| formula | functional | remark | BDE_298 [kJ mol⁻¹] |
|---|---|---|---|
| the gas-phase reaction TeCl2 → TeCl + Cl | CCSD(T)//PBE0-D3(BJ) | spin-orbit coupling is treated only roughly | 240.7 |